DFT-r2SCAN run on Zr2GaSi (P21/m) finished: average QTAIM charge of Zr = 1.35 e, average QTAIM charge of Ga = -1.15 e, average QTAIM charge of Si = -1.55 e
DFT-r2SCAN run on YPd5S (P4/mmm) finished: 450 nm reflectance = 44 %, 550 nm reflectance = 49 %, 633 nm reflectance = 53 %, 650 nm reflectance = 53 %
DFT-r2SCAN run on orthorhombic K3Au5Tl (Imma) finished: worst-axis ρ0λ = 52.3 ×10⁻¹⁶ Ω m²
DFT-r2SCAN run on orthorhombic CaPtAg (Cmcm) finished: average Bader volume of Ca = 13.5 Å3, average Bader volume of Pt = 27.9 Å3, average Bader volume of Ag = 20.8 Å3
DFT-r2SCAN run on Ni3Pt (Imm2) finished: real part of the relative permittivity at 633 nm = -15, imaginary dielectric function ε2(633 nm) = 24
r²SCAN+U run on tetragonal Sr2MnRhO6 (I4/m) finished: NN Mn–O separation = 1.90 Å, NN Rh–O separation = 1.99 Å, NN Sr–O separation = 2.55 Å
r²SCAN+rVV10 run on triclinic PtC10N2H8Br2Cl2 (P-1) finished: a-axis hole mass mh,a = 1.6 mₑ, mh* (⊥ ac plane) = 30 mₑ, effective mass of holes along c* = 48 mₑ
r²SCAN+rVV10 run on rhombohedral Na3Sc3USe8 (R-3m) finished: NN Sc–Se separation = 2.72 Å, NN U–Se separation = 2.83 Å, NN Na–Se separation = 2.97 Å